First-principles data

Task: estimate the HSE06 ΔSCF on r2SCAN geometries result for an O atom (neighbours Ga at 1.83 Å (which has 4 O), Zn at 1.97 Å (5 O), Ga at 2.00 Å (4 O); 2.43 Å from the defect) at interstitial H (charge -1; as H on metal; nearest metals Ga at 1.6 Å, Ga at 2.6 Å, In at 2.7 Å, Zn at 2.9 Å and Ga at 3.0 Å) in amorphous InGaZnO4 (remark: not checked against measurements; a learned potential made the glass; usually not the lowest form at this charge; without the cell's charged background, about 0.2 eV higher per unit of positive charge).
Answer: core-level O 1s binding-energy shift (relative to its element's mean in the defect-free film) -0.65 eV

Q: What does CCSD(T)//ωB97X-D3(BJ) give for dissociative electron attachment to gas-phase ZnHF yielding ZnF⁻ + H (remark: not checked against measurements)?
A: The thermochemical threshold energy at 0 K is 1.53 eV.

Task: estimate the r2SCAN+rVV10 result for an O atom (bonded to C and Bi; one of 3 alike) of gaseous tris(tert-butoxo)bismuth (Bi(OtBu)3) (isolated-molecule calculation).
Answer: bond length O-C 1.44 Å and bond length O-Bi 2.05 Å

Task: estimate the HSE06 on r2SCAN+rVV10 geometries result for Zr-doped brookite TiO₂ (3 Zr on Ti sites per 8 f.u.) (single SQS, relaxed to zero stress) (remark: the same calculation in r2SCAN+rVV10 missed its lab check; the brookite cell is partly reconstructed; these methods wrongly put other TiO2 phases below rutile; the brookite cell's phonons weren't tested).
Answer: energy relative to the rutile phase -48.3 meV per formula unit

Task: estimate the r²SCAN result for the basal Shockley partial with an angle of 90° between its Burgers vector and line direction in ZnO [P6₃mc, hexagonal] (Burgers vector b = 1/3⟨1-100⟩, dislocation line ∥ ⟨11-20⟩, glide plane (0001), most stable core found, periodic dipole array, core–core distance 15 Å) (remark: not checked against measurements; the cell has little or no gap, so it may not be converged; a split core, whose energy depends on the cell).
Answer: core energy (core radius b, mean of the O and Zn cores) 0.460 eV/Å and line energy (core, elastic and stacking fault parts, mean of the O and Zn cores) 0.737 eV/Å

Q: What does ωB97M-V/SMD//B3LYP-D4 with no outer waters give for the monocation [Zn(C₅H₇O₂)(H₂O)₄]⁺ in water solution (octahedral, singlet, ligand bound by 2 carbonyl O; ligand, in any protonation state: acetylacetonate)?
A: The Wiberg bond order from Zn to the ligand's carbonyl O is 0.14, the lowest Wiberg bond order from Zn to water is 0.09 and the highest Wiberg bond order from Zn to water is 0.10.

Task: estimate the rev-vdW-DF2 + harmonic transition-state theory result for O diffusion into the Al/Co-terminated CoAl(110) surface (O areal density 1.5 nm⁻², from the energetically preferred site in the top 2.15 Å to that 2.15–4.3 Å below the surface) (remark: not checked against measurements).
Answer: log10 of the rate constant in s⁻¹ (200 °C) 5.0, log10 of the rate constant in s⁻¹ (300 °C) 6.4 and log10 of the rate constant in s⁻¹ (400 °C) 7.4

Task: estimate the LDA result for wurtzite AlN with La on 8.33% of the cation sites ((0001) film at +2% biaxial strain, one quasi-random Al44La4N48 cell, uniform polarization reversal through the layered hexagonal structure) (remark: the same calculation in r2SCAN+rVV10 missed its lab check; real films switch at far lower fields).
Answer: intrinsic coercive field from the path's steepest slope (forward) 26.2 MV/cm and intrinsic coercive field from the path's steepest slope (backward) 25.6 MV/cm

Task: estimate the B2GP-PLYP-D3(BJ)//ωB97X-D3(BJ) result for the gas-phase dissociative ionization e⁻ + WCp(NO) → W(NO) + Cp⁺ + 2 e⁻ (remark: not checked against measurements; a ground state's spin is unsure).
Answer: thermochemical threshold energy at 0 K 12.75 eV

Task: estimate the ωB97X-D3(BJ) result for the ligand-exchange pathway from SnCl₄ + SiH₂Cl₂ to SnHCl₃ + SiHCl₃ in the gas phase.
Answer: Sn-H distance (new bond in the first product) 1.69 Å, Sn-H Mayer bond order (new bond in the first product) 0.91, Hirshfeld charge on the Sn in the first product 0.55 e, Si-Cl distance (new bond in the second product) 2.03 Å, Si-Cl Mayer bond order (new bond in the second product) 1.22 and Hirshfeld charge on the Si in the second product 0.35 e

Task: estimate the r2SCAN ΔSCF on r2SCAN+rVV10 geometries result for a C atom (bonded to 3 H and C; C-C 1.53 Å) of intact adsorbed Ru(EtCp)2 on bare Ir(111) (coverage 0.98 per nm²) (remark: not checked against measurements; partly dissociated, with a bond stretched by over 18%; at best metastable, as a reacted form is lower; the hole is probably overscreened in this small cell; a charge-transfer final state, so the main line may lie higher).
Answer: core-level C 1s binding-energy shift (relative to C bonded to 3 H and C in gaseous Ru(EtCp)2, after adding the adsorbate-free surface's work function) 1.06 eV and final-state (screening) part of the C 1s shift (relative to C bonded to 3 H and C in gaseous Ru(EtCp)2, after adding the adsorbate-free surface's work function) -0.96 eV

Q: What does r2SCAN+rVV10 give for a suspended 4-cation-layer-thick TiO₂ membrane cut parallel to the (112) plane of anatase (I41/amd) (before adsorption) (remark: not checked against measurements; the k-mesh can miss a band edge)?
A: The ionisation energy (mean of both faces) is 8.22 eV, the electron affinity (mean of both faces) is 5.29 eV and the calculated band gap (counting any surface states) is 2.9 eV.

Task: estimate the HISS result for F_O in amorphous In-Ga-Zn-O (In:Ga:Zn = 3:1:1) (O site originally coordinated by two Zn (1.91, 1.94 Å) and one In (2.10 Å), Fermi level at the CBM, referenced to ½F₂ and ½O₂) (remark: a learned potential made the glass; not checked against measurements; one site in one model; may include the glass's own relaxation).
Answer: formation energy (charge +1) -0.93 eV

Task: estimate the r2SCAN+rVV10 result for 2H-WSe2 (P63/mmc) with Ta on 12.5% of the W sites (2.0×10²¹ cm⁻³) (bulk layered crystal, periodic array of neutral dopants, at the undoped r2SCAN+rVV10 lattice) (remark: not checked against measurements; rough, as the carriers share unlike valleys).
Answer: mean linear lattice strain if the cell were freed 0.129 %, lattice strain along c if the cell were freed -0.955 %, lattice strain perpendicular to c if the cell were freed 0.670 %, linear lattice strain per dopant density 0.64 Å³ and calculated change in the band gap from the dopants' lattice strain alone -0.052 eV

Task: estimate the r²SCAN result for Cl substituting for Sc at the coincidence interface of Al3Sc(111) with Ti-terminated TiN(111) (one solute atom per 0.87 nm², matched at 1:4 surface cells, rotated by 0°, TiN strained by -3.4% and -3.4%) (remark: not checked against measurements; an idealized interface, with no sites tried inside the TiN; the conductor would break within itself first).
Answer: free-surface segregation energy from a substitutional site in bulk Al3Sc (negative if bound) (solute on the Al3Sc fracture surface) -3.28 eV

Q: What does rev-vdW-DF2 give for the reaction cyclo[C(CH)CHCHCHCH]* + O* → cyclo[C(C)CHCHCHCH]* + OH* on Rh(211) (remark: this method missed its lab check)?
A: The activation barrier from the separately adsorbed reactants is 0.80 eV.

Task: estimate the transition-state theory on HSE06-D3(BJ)//r2SCAN+rVV10 result for the reaction [C5HF6O2]* + Mo(CO)6 → [C5HF6O2]Mo(CO)5* + CO at a full inhibitor layer of hexafluoroacetylacetone (enol) (bound by Hhfac + NH2* → C5HO2F6* + NH3; 1.7 per nm²), less one molecule per cell, on amorphous Si3N4 with 4.3 NH2 and 4.3 NH per nm² (1.16 nm² cell, gas at 10 Pa) (remark: not checked against measurements; its edge-sharing tetrahedra may be unusually reactive; one patch of a glass that a learned potential made; the slab has a lower form; with estimated vibrations).
Answer: Arrhenius activation energy of the reaction from the adsorbed state (250 °C) 1.48 eV, log10 of the rate constant of the reaction from the adsorbed state in s⁻¹ (250 °C) -1.3, log10 of the reverse rate constant in s⁻¹ (250 °C) 8.3, log10 of the rate constant of desorption of the gaseous product in s⁻¹ (250 °C) 13.0 and log10 of the reaction probability per collision (250 °C) -11.7

Q: What does r²SCAN give for an O atom (bonded to 3 Ga at 1.86 to 1.93 Å) (the higher in coupling of 2 such) in amorphous In-Ga mixed oxide with a molar In-to-Ga ratio of 1:5 (melt-quench model no. 1, without defects) (remark: such values missed their lab check; a learned potential made the glass)?
A: The quadrupole coupling C_Q of ¹⁷O is 6.12 MHz and the field-gradient asymmetry η is 0.16.

Q: What does LDA give for polar Pca2₁ ZrO₂ with anion-site N at 6.25% and charge-compensating O vacancies at 3.12% of the O sites (unstrained Zr₃₂O₅₈N₄ supercell) (remark: not checked against measurements; the polar phase is strongly distorted; a more distorted form of the stress-free polar phase is lower)?
A: The Hill bulk modulus is 230 GPa and the Hill shear modulus is 96 GPa.

Q: What does a collision-limit estimate on ωB97M-V//PBE0-D3(BJ) give for the gas-phase reaction Zr(iPr)(NMe2)3 → Zr(NMe2)3 + iPr (remark: not checked against measurements)?
A: The log10 of an upper bound on the high-pressure rate constant in s⁻¹ (200 °C) is -10.2, the log10 of an upper bound on the high-pressure rate constant in s⁻¹ (300 °C) is -5.0 and the log10 of an upper bound on the high-pressure rate constant in s⁻¹ (400 °C) is -1.4.

Task: estimate the r²SCAN result for an O atom (bonded to 1 In, 1 Ga and 1 Zn; 3.43 Å from the defect) at interstitial H (charge -1; as H on metal; nearest metals Ga at 1.6 Å, In at 2.4 Å, Zn at 2.9 Å, Ga at 2.9 Å and Ga at 3.0 Å) in amorphous phase of In-Ga-Zn-O with 1:3:6 cation stoichiometry (remark: not checked against measurements; a learned potential made the glass; usually not the lowest form at this charge; without the cell's charged background, about 0.2 eV higher per unit of positive charge; with the core hole its sign may differ).
Answer: initial-state O 1s binding-energy shift (relative to its element's mean in the defect-free film) -0.02 eV and initial-state O 1s binding-energy shift (relative to the same atom without the defect) -0.01 eV

Q: What does rev-vdW-DF2 give for CoCl on Co/Si-terminated CoSi(100) in the presence of preadsorbed silicon (15.4 × 10¹⁴ atoms/cm²) (supercell area of 1.56 nm²) (remark: this method missed its lab check on clean surfaces; the surface itself rearranges; the layer rearranges into a higher form than its reference, and a lower one may exist; an adsorbed state may be short-lived; the layer is metastable; the clean surface's cell may differ in width)?
A: The change in adsorption energy from the clean surface (positive if weaker) is -0.29 eV.

Q: What does transition-state theory on ωB97M-V//PBE0-D3(BJ) give for the gas-phase reaction SiH2Me2 → SiHMe + CH4 (remark: not checked against measurements)?
A: The log10 of the high-pressure rate constant in s⁻¹ (200 °C) is -20.5, the log10 of the high-pressure rate constant in s⁻¹ (300 °C) is -14.4 and the log10 of the high-pressure rate constant in s⁻¹ (400 °C) is -10.2.

Q: What does PBE0-D3(BJ) on r2SCAN+rVV10 geometries give for one HF molecule in H-free a-SiO_xC_y with 9 at.% C (cell composition Si₄₂C₁₀O₆₄) (closest guest–host pair H···O at 2.29 Å, in one cell's bottleneck, bounded by a ring of 13 Si, 1 C and 12 O and centred 2.87 Å from the nearest atom of the glass without the guest) (remark: not checked against measurements; the glass is a bond-switching model; for the intact gas, which may also react with the glass; a lower path may be missing)?
A: The barrier to permeation (highest point of the easiest path through the glass, relative to the free gas) is -0.19 eV and the barrier to diffusion (highest point of the easiest path through the glass, relative to the lowest site) is 0.27 eV.

Task: estimate the CCSD(T)//ωB97X-D3(BJ) result for the gas-phase silylation SiBr4 + Si2H6 → SiH3SiBr3 + SiH3Br (remark: not checked against measurements; its basis overbinds saddles with such heavy atoms, so the barrier is probably too low).
Answer: activation enthalpy at 298 K (from separated reactants, singlet path) 267.2 kJ/mol

Q: What does transition-state theory on optB88-vdW//r2SCAN+rVV10 give for tricarbonyl(2,3-dimethylbutadiene)ruthenium adsorbed on a full inhibitor layer of (dimethylamino)trimethylsilane (bound by SiMe3(NMe2) + H* → SiC3H9* + C2H7N; 2.8 per nm²), less one molecule per cell, on amorphous SiO₂ with 4.1×10¹⁴ OH/cm² (surface cell area 1.45 nm²) (remark: not checked against measurements; one patch of a glass that a learned potential made; the slab has a lower form; with estimated vibrations)?
A: The log10 of the rate constant of molecular desorption in s⁻¹ (150 °C) is 9.5, the log10 of the rate constant of molecular desorption in s⁻¹ (250 °C) is 11.2 and the log10 of the rate constant of molecular desorption in s⁻¹ (350 °C) is 12.4.

Q: What does LDA give for Ce-doped wurtzite Zn₀.₆₇Mg₀.₃₃O with Ce on 2.08% of cation sites and charge-compensating vacancies on 2.08% of cation sites (zero stress, one Zn₃₀Mg₁₆CeO₄₈ special quasirandom structure (SQS)) (remark: not checked against measurements)?
A: The electromechanical coupling kt² is 13.4 %.

Q: What does scalar-relativistic r2SCAN give for an isolated pair of neutral Si and Pb atoms (lowest electronic state found, spin-unrestricted)?
A: The net number of unpaired spins (0.6 Å apart) is 2, the net number of unpaired spins (0.7 Å apart) is 0.00, the net number of unpaired spins (0.8 Å apart) is 0.00, the net number of unpaired spins (0.9 Å apart) is 0.00, the net number of unpaired spins (1 Å apart) is 0.00 and the net number of unpaired spins (1.1 Å apart) is 0.00.

Task: estimate the PBEsol ΔSCF on r2SCAN+rVV10 geometries result for an Al atom (bonded to 3 Cl, and to 3 O of the surface) of intact adsorbed AlCl3 on 4H-SiC(0001) surface with one OH bonded to each topmost Si atom (surface coverage 1.02 nm⁻²) (remark: its lab check passed, but had no case like this; an idealized termination; its calibration, in a metal, may not carry over).
Answer: core-level Al 2p3/2 binding energy (from the vacuum level of the adsorbate-free surface, calibrated to one measured line) 79.49 eV

Task: estimate the ωB97M-V//PBE0-D3(BJ) result for gaseous Mo(OEt)4.
Answer: ground-state spin multiplicity 3

Q: What does HSE06 on r2SCAN+rVV10 geometries give for ZrO₂ in the tetragonal P42/nmc structure with Sr replacing 3.12% of the cations, charge-balanced by vacancies on 1.56% of the O sites (Zr₃₁SrO₆₃ SQS supercell, one configuration, matched to the polar phase's (111) plane at -2% biaxial strain, own lowest-energy orientation) (remark: not checked against measurements)?
A: The highest filled level relative to the polar Pca21 film's (aligned at the anions) is -0.08 eV and the lowest empty level relative to the polar Pca21 film's (aligned at the anions) is 0.44 eV.

Task: estimate the optB88-vdW//rev-vdW-DF2 result for CHOH adsorbed on the Mo(321) surface (remark: the same calculation in rev-vdW-DF2 missed its lab check).
Answer: formation energy (against CH4(g), H2O(g) and H2(g)) 0.93 eV